First-principles data

1. Cu3TaTe3Se in R3m, #160, +2.4% (10-10) biaxial strain: r2SCAN0 calculated energy band gap 2.50 eV